Calculated properties

1. tetragonal plutonium(IV) chloride (PuCl4) (space group I41/amd): LDA attenuation length at a wavelength of 30.4 nm from time-dependent DFT 48.3 nm, attenuation length at a wavelength of 58.4 nm from time-dependent DFT 9.1 nm, reflectivity at 30.4 nm (TDDFT) 0.56 %, reflectivity at 58.4 nm (TDDFT) 10.7 %, ratio of the absorption depth at 30.4 nm to that at 58.4 nm 5.3
2. monoclinic ZrTi2S6 (space group C2/m): r2SCAN+rVV10 static εr 74.9
3. YMoB4 (space group Cmmm): r²SCAN E_f -0.67 eV/atom
4. monoclinic B2SO6 (space group C2): r2SCAN+rVV10 (remark: without LO-TO splitting) maximum zone-center phonon frequency (no LO-TO splitting) 1506 cm-1